Simulation summary

| crystal | space group | case | theory | remark | result |
|---|---|---|---|---|---|
| diamond cubic Si | - | F_i–V_Si, minimum-energy configuration at every charge state | HSE06 hybrid DFT | the spin is unsure; it may have changed its form; a charge isn't stable at this strain | transition level above the valence band top at -2% biaxial strain in the (001) plane in the most favourable orientation (0/-1) 1.086 eV |
| zinc blende Si0.5Ge0.5 | - | H_i–Ga_Si, alloy with ordered site occupancies, energetically preferred defect structure taken separately for each charge | HSE06 hybrid DFT | the pair may not be bound; a charge isn't stable at this strain; not checked against measurements | transition level above the valence band top at -2% biaxial strain in the (001) plane in the most favourable orientation (0/-2) 0.912 eV; transition level above the valence band top at +2% biaxial strain in the (001) plane in the most favourable orientation (0/-2) 0.924 eV; transition level above the valence band top at +1% strain under uniaxial stress along [110] in the most favourable orientation (0/-2) 1.028 eV |
| 3C-SiC | F-43m | B_C–B_C, minimum-energy configuration at every charge state | HSE06 hybrid DFT | it may have changed its form; not checked against measurements | transition level above the valence band top at -2% biaxial strain in the (001) plane in the most favourable orientation (+1/0) 0.111 eV |
| c-In2O3 | - | N_O–F_O, minimum-energy configuration at every charge state | HSE06 hybrid DFT | the pair may not be bound; the supercell may bias an open shell's anisotropy; its two charges lie on unlike sites or axes; a charge isn't stable at this strain; not checked against measurements | transition level above the valence band top at -2% biaxial strain in the (001) plane in the most favourable orientation (+2/+1) 1.469 eV; transition level above the valence band top at +2% biaxial strain in the (001) plane in the most favourable orientation (+2/+1) 1.387 eV; transition level above the valence band top at -1% strain under uniaxial stress along [110] in the most favourable orientation (+2/+1) 1.360 eV |
| zinc blende GaP | - | point defect O_P, minimum-energy configuration at every charge state | HSE06 hybrid DFT | a charge isn't stable at this strain; not checked against measurements | transition level above the valence band top at -2% biaxial strain in the (001) plane in the most favourable orientation (+1/0) 1.254 eV; transition level above the valence band top at +2% biaxial strain in the (001) plane in the most favourable orientation (+1/0) 1.277 eV |
| Ge-I | - | point defect F_i, minimum-energy configuration at every charge state | HSE06 hybrid DFT | a charge isn't stable at this strain | transition level above the valence band top at -2% biaxial strain in the (001) plane in the most favourable orientation (+1/-1) -0.017 eV |